Crystal, Space group, Theory, Remark, Maximum zone-center phonon frequency (no LO-TO splitting) [1/cm]
Mg2LuTaO6, P4/mmm, SevenNet-l3i5 (machine-learned potential), without LO-TO splitting, 820
Na2MgSn, P63/mmc, MACE-MPA-0+D3(BJ) (machine-learned potential), without LO-TO splitting, 233